DFT results

Q: What does DFT-HSE06 give for a vacancy on the Ge site near the interface of HfO₂/SiO₂ on Si₀.₅Ge₀.₅(001) pseudomorphic to Si (site 1.7 Å inside Si₀.₅Ge₀.₅ from interface 1, where the upper (001) face of Si₀.₅Ge₀.₅ meets SiO₂, with 4 Si nearest neighbours) (remark: one site in one model; one charge is only metastable; the defect moves or rebonds away from this site; includes a wider rearrangement of the stack; not converged with the cell's size; this method missed its lab check; includes rebonding)?
A: The trap energy ET − Ev in Si₀.₅Ge₀.₅ band-edge reference, vertical transition +1 → 0 is 0.15 eV and the ΔQ (+1/0) is 17.1 amu^½ Å.